DFT results

According to PBEsol (partly with r2SCAN force constants) + T-matrix and Boltzmann transport, Ga_{Si} in zinc-blende GeSi (ordered approximant, net defect charge -1 e, 1×10²⁶ defects/m³, e-ph scattering omitted) (remark: the same calculation in r2SCAN missed its lab check on dopants that give free carriers; the real, disordered material conducts heat much less well) has a lattice thermal conductivity at 300 K (free paths limited by boundaries to 20 nm) of 8.10 W/(m K), a lattice thermal conductivity at 300 K (free paths limited by boundaries to 100 nm) of 17.8 W/(m K) and a lattice thermal conductivity at 300 K (free paths limited by boundaries to 1000 nm) of 35.2 W/(m K). At the RPBE//rev-vdW-DF2 level, the reaction Mo(N(CH3)2)4* → Mo(CH3NCH2)(N(CH3)2)3* + H* on Mo(110) precovered with 11.4 O per nm² (1.75 nm² cell) (remark: the layer has a lower arrangement that the search missed; it binds differently on the clean surface) shows an energy of the transition state less that on the clean surface, both relative to the gas of 1.52 eV.